Calculated properties

With r2SCAN, we obtain for ScPt2Si (010) [Cmcm, no. 63] (14.6 Å thick layer) a vacuum work function of 3.6 eV.
With PBEsol, we obtain for YScN2 (10-10) [R-3m, no. 166] (5.7 Å thick layer) a vacuum work function of 3.4 eV.
Calculations on Cs2Ga3 (101) [I4/mmm, no. 139] (11.6 Å thick layer) with WC yield a vacuum work function of 1.4 eV.
Calculations on Mg4Y5Zn (110) [P4/mmm, no. 123] (10.3 Å thick layer) with HSE06 yield a vacuum work function of 3.6 eV.